First-principles data

## InAl7N8 [Cm], Zr on Al's site, an ordered alloy, on the 4b site with 4 N neighbours at a mean 1.90 Å
HSE06 results
distance from the Zr atom to its nearest neighbour, N (charge +1): 2.03 Å
displacement of the Zr atom from the lattice site (charge +1): 0.08 Å
distance from the Zr atom to its nearest neighbour, N (charge 0): 2.05 Å
displacement of the Zr atom from the lattice site (charge 0): 0.22 Å